DFT results

We ran r²SCAN+rVV10//rev-vdW-DF2 on dissociation of cyclic CH(SiI2)CHCHCHCH* into (Cp)* + SiI2* on Si/Ti-terminated Ti5Si3(0001) (remark: the same calculation in rev-vdW-DF2 missed its lab check; the surface itself rearranges; run without spin, with rev-vdW-DF2's change with spin added; the program warned about an electronic state) and found that its forward activation barrier from the adsorbed reactant is 1.01 eV.

When AlFI2* → AlFI* + I* on the Al-terminated Ni2Al3(10-11) surface is calculated with r²SCAN+rVV10//rev-vdW-DF2 (remark: the same calculation in rev-vdW-DF2 missed its lab check), the forward activation barrier from the adsorbed reactant is 0.27 eV and the ETS − E(gas-phase reactant) is -2.62 eV.